First-principles data

## intermediate IM2 in the attack of H3PO4 on Hf(OH)3-OHf(OH)3 (a molecular model of HfO2) leading to Hf–O cleavage in water, 1 further explicit water, etchant at 1 mol/L, a path on which the metal first binds the new group; at this point: with the bond whole and a new group other than water on the metal
B3LYP-D4/C-PCM results
length of the Hf–O bond to the leaving group: 2.248 angstrom